DFT results

Q: What does B3LYP give for CrGe$_2$ in P6$_2$22?
A: The calculated minimum direct band gap is 1.502 eV.

Task: estimate the DSH result for AuAlS$_2$ in I-42d.
Answer: calculated minimum direct band gap 2.315 eV